Formula  Symmetry  Functional  Calculated bandgap energy [eV]
Al3Cu2PdZr2Sc  Amm2, No. 38  HSEsol  0.00
Zr3Y3Sb2As4  P-1, No. 2  DFT-HSE06  0.00